First-principles data

| formula | system | method | remark | base-10 logarithm of the reverse rate coefficient in s⁻¹ at 250 °C |
|---|---|---|---|---|
| W (110), bare | reaction W(CO)6 → W(CO)5* + CO* at a full inhibitor layer of aniline (bound by aniline → C6H6N* + ½ H2; 2.7 per nm²), less one molecule per cell,, surface cell area 1.48 nm², p = 10 Pa | transition-state theory on rev-vdW-DF2//r²SCAN+rVV10 | not checked against measurements; from a constrained structure, not a true saddle; other bonds change too; the top may be a constrained point on the way into the layer; with estimated vibrations | -17.6 |